crystal & symmetry & case & theory & remark & result \\
\hline
InGa$_{2}$P$_{2}$Sb & Cm, no. 8 & neutral point defect $\mathrm{P_{In}}$, supercell size: 36 atoms, reference: pure elements & hybrid DFT (HSE06) & doubtful: it includes the strain energy of another functional's geometry & energy of formation 2.75 eV \\
SnGe$_{3}$Se$_{3}$Te(11$\bar{2}$0) surface & R3m, no. 160 & 10.1 Å slab & HISS+SOC & - & electron affinity 3.93 eV \\
Rh$_{8}$In(100) surface & I4/mmm, no. 139 & 8.1 Å slab & DFT (r2SCAN) & - & γ$_{surf}$ 2.38 J m⁻² \\
Ti$_{2}$AlN & R3m, no. 160 & vanadium at the Ti position (site 2 of 2), 1/14 substitution & DFT (r2SCAN) & - & unit-cell edge length a 2.955 Å; unit cell dimension c 20.54 Å; doped-site bond distance d$_{avg}$, averaged over the 3 nearest neighbours 2.053 Å; ΔV/V (per-atom volumes) -1.020 % \\
B$_{4}$PAsSb$_{2}$(11$\bar{2}$0) surface & R3m, no. 160 & 7.0 Å slab & HISS & - & ionisation energy 5.77 eV \\
Ca$_{2}$Cr$_{3}$O$_{8}$(110) surface & C2/m, no. 12 & 5.1 Å slab & DFT-PBEsol & - & WF 4.53 eV \\
CdGaSbTe & R3m & Al substituting for Ga, 1 in 7 & HSE12 & - & calculated max. energy gap near E$_{F}$ 1.138 eV; calculated energy gap between occupied and unoccupied states 1.138 eV \\
orthorhombic ZnRh$_2$B & Cmcm & - & PET-OMat-S (machine-learned potential) & - & G$_{VRH}$ 80.91 GPa; modulus of elasticity (Hill average) 213.2 GPa; ν$_{H}$ 0.318; isotropic aggregate V$_{P}$ 5.611 km/s; polycrystalline shear wave velocity 2.900 km/s; θ$_{D}$ from the mean sound velocity 420.2 K \\
In$_{5}$Al$_{2}$As$_{7}$ & I$\bar{4}$m2, no. 119 & neutral point defect $\mathrm{As_{In}}$ (site 1 of 3), 28 atoms/cell & DFT (r2SCAN) & - & average outward breathing displacement of the defect's nearest neighbours -0.012 Å; largest displacement of a host atom 0.014 Å \\
Pt10GeSi4 & C2/m & - & hybrid DFT (HSE06) & - & D(E) averaged from about 0.4 eV below to about 0.4 eV above E$_{F}$ 0.201 states/eV per atom \\
Ba$_{2}$Ti$_{2}$O$_{5}$ & P4/mmm, no. 123 & neutral point defect $\mathrm{Ti_{i}}$, 36 atoms/cell & DFT (r2SCAN) & - & largest displacement of a host atom 0.956 Å \\
Mn$_{13}$Fe$_{3}$ & Amm2, no. 38 & - & hybrid DFT (HSE06) & doubtful: it relaxed to a cell whose proportions differ from the given one's by over 8% & D(E) averaged from about 0.4 eV below to about 0.4 eV above E$_{F}$ 0.382 states/eV per atom; spin polarization ratio near the Fermi energy -36.54 %; largest atomic spin magnetic moment 4.374 Bohr magnetons \\